Q: What does dielectric-dependent range-separated hybrid r²SCAN give for F_S point defect in 1L Janus MoSSe (2H), free-standing?
A: The favored charge state with the Fermi energy at the gap centre is 1 e, the most positive stable charge state is 1 e and the lowest thermodynamically stable charge state is -1 e.